Simulation summary

According to GGA-PBEsol, Ru$_{2}$Si (space group Pnma, #62) (r²SCAN geometry, b < a < c setting) has an average carrier speed at the Fermi level of 3.15 ×10⁵ m/s.
At the HSE06 level, Mg$_{4}$BaSi$_{3}$ (space group P4/mmm, #123) (r²SCAN geometry) (remark: its Fermi surface is small, so slight doping could change this greatly) shows an average carrier speed at the Fermi level of 3.97 ×10⁵ m/s.
At the r2SCAN + spin-orbit coupling level, B2 RhHf (r²SCAN geometry) (remark: the lattice has imaginary phonons at 295 K in one or more functionals) shows an average carrier speed at the Fermi level of 6.13 ×10⁵ m/s.
At the r²SCAN level, Sn4P3 (space group R-3m) (r2SCAN structure) shows an average carrier speed at the Fermi level of 9.25 ×10⁵ m/s.
At the r²SCAN level, PtPb4 (space group P4/nbm) (r2SCAN structure) shows an average carrier speed at the Fermi level of 7.40 ×10⁵ m/s.
According to r²SCAN, AlB2-type yttrium disilicide (r²SCAN geometry) (remark: the lattice has imaginary phonons at 295 K in one or more functionals) has an average carrier speed at the Fermi level of 8.15 ×10⁵ m/s.
At the HSE06 level, MgNi2Sn (space group Fm-3m) (r2SCAN structure) shows an average carrier speed at the Fermi level of 9.74 ×10⁵ m/s.
According to GGA-PBEsol, LiIrGa2 (space group Fm-3m) (r2SCAN structure) has an average carrier speed at the Fermi level of 9.01 ×10⁵ m/s.
At the GGA-PBEsol level, TiPdGe (space group P-62m) (r2SCAN structure) shows an average carrier speed at the Fermi level of 2.10 ×10⁵ m/s.
According to GGA-PBEsol, IrTiGe (space group Pnma, #62) (r²SCAN geometry, b < a < c setting) has an average carrier speed at the Fermi level of 2.24 ×10⁵ m/s.
At the HSE06 level, In$_{4}$Ni$_{2}$Lu$_{5}$ (space group Pbam, #55) (r2SCAN-optimized geometry with lattice parameters c < a < b) shows an average carrier speed at the Fermi level of 5.43 ×10⁵ m/s.
According to GGA-PBEsol, NiYB$_{4}$ (space group I4/mmm, #139) (r²SCAN geometry) has an average carrier speed at the Fermi level of 3.51 ×10⁵ m/s.
According to LAK, LaNi2B2C (space group I4/mmm) (r2SCAN structure) has an average carrier speed at the Fermi level of 5.16 ×10⁵ m/s.
According to GGA-PBEsol, Ni$_{4}$CaB (space group P6/mmm, #191) (r²SCAN geometry) has an average carrier speed at the Fermi level of 3.36 ×10⁵ m/s.
According to r2SCAN + spin-orbit coupling, CuY$_{2}$Ge$_{6}$ (space group Amm2, #38) (r²SCAN geometry, b < a < c setting) has an average carrier speed at the Fermi level of 7.82 ×10⁵ m/s.
At the LAK level, Cu$_{2}$Sr$_{2}$O$_{5}$ (space group Pbam, #55) (r2SCAN-optimized geometry with lattice parameters c < a < b) (remark: it has a gap, or nearly one, in some functional, so may be no metal) shows an average carrier speed at the Fermi level of 2.37 ×10⁵ m/s.
According to GGA-PBEsol, Ru$_{2}$LaSi$_{2}$ (space group I4/mmm, #139) (r²SCAN geometry) has an average carrier speed at the Fermi level of 5.70 ×10⁵ m/s.
At the r²SCAN level, Tl$_{3}$Ca (space group Pm$\bar{3}$m, #221) (r²SCAN geometry) shows an average carrier speed at the Fermi level of 11.1 ×10⁵ m/s.
At the r2SCAN + spin-orbit coupling level, YAg2 (space group I4/mmm) (r2SCAN structure) shows an average carrier speed at the Fermi level of 7.04 ×10⁵ m/s.
According to r2SCAN + spin-orbit coupling, SnSc$_{3}$C (space group Pm$\bar{3}$m, #221) (r²SCAN geometry) has an average carrier speed at the Fermi level of 3.63 ×10⁵ m/s.
According to HSE06, Os$_{3}$Ca$_{2}$B$_{5}$ (space group C2, #5) (relaxed using the r2SCAN functional, b the shortest axis and a the longest) has an average carrier speed at the Fermi level of 4.07 ×10⁵ m/s.
According to r2SCAN + spin-orbit coupling, ZrAuGa (space group P-6m2) (r2SCAN structure) has an average carrier speed at the Fermi level of 3.97 ×10⁵ m/s.
According to r2SCAN + spin-orbit coupling, In$_{9}$Pt$_{13}$ (space group C2/m, #12) (relaxed using the r2SCAN functional, b the shortest axis and a the longest) has an average carrier speed at the Fermi level of 4.75 ×10⁵ m/s.
According to LAK, bcc tantalum (r²SCAN geometry) has an average carrier speed at the Fermi level of 6.84 ×10⁵ m/s.
At the r²SCAN level, 1T-rhodium ditelluride (r²SCAN geometry) (remark: without dispersion, so weakly bound layers or chains may lie too far apart) shows an average carrier speed at the Fermi level of 6.97 ×10⁵ m/s.
At the GGA-PBEsol level, IrCaSi$_{3}$ (space group I4mm, #107) (r²SCAN geometry) shows an average carrier speed at the Fermi level of 6.12 ×10⁵ m/s.
At the HSE06 level, silver(II) oxide (space group P4$_{2}$/mmc, #131) (r²SCAN geometry) shows an average carrier speed at the Fermi level of 5.18 ×10⁵ m/s.
At the r2SCAN + spin-orbit coupling level, Al$_{3}$Pt$_{5}$ (space group Pbam, #55) (r2SCAN-optimized geometry with lattice parameters c < a < b) shows an average carrier speed at the Fermi level of 5.29 ×10⁵ m/s.
At the HSE06 level, Heusler Pd2ScAl (space group Fm-3m) (r2SCAN structure) (remark: the lattice has imaginary phonons at 295 K in one or more functionals) shows an average carrier speed at the Fermi level of 8.29 ×10⁵ m/s.
At the GGA-PBEsol level, TlMg$_{2}$Li (space group Fm$\bar{3}$m, #225) (r²SCAN geometry) (remark: the lattice has imaginary phonons at 295 K in one or more functionals) shows an average carrier speed at the Fermi level of 8.16 ×10⁵ m/s.
According to r²SCAN, LiPdIn2 (space group Fm-3m) (r2SCAN structure) has an average carrier speed at the Fermi level of 12.2 ×10⁵ m/s.
At the LAK level, HfAu3 (space group Pmmn) (r2SCAN structure, axes a < c < b) shows an average carrier speed at the Fermi level of 6.64 ×10⁵ m/s.